* monoclinic O2Sc2Te (P2_1/m): r2SCAN+rVV10 formation energy per atom -3.1 eV per atom
* orthorhombic O3PoSr (Pnma): DFT (r2SCAN) formation energy per atom -2.0 eV per atom
* Ir8Zn4GaSi3 (I4/mmm): DFT (r2SCAN) formation energy per atom -0.5 eV per atom
* monoclinic Li5O12Ru4 (P2/m): DFT (r2SCAN) formation energy per atom -1.5 eV per atom
* Bi3ScO6 (R-3): DFT (r2SCAN) formation energy per atom -1.9 eV per atom
* orthorhombic BeSe2Zn (Pmc2_1): HSEsol formation energy per atom -0.9 eV per atom
* CaNi8Zn15 (Cm): DFT (r2SCAN) formation energy per atom -0.2 eV per atom
* Mg3Al2N4 (P63/mmc): hybrid DFT (HSE06) formation energy per atom -1.0 eV per atom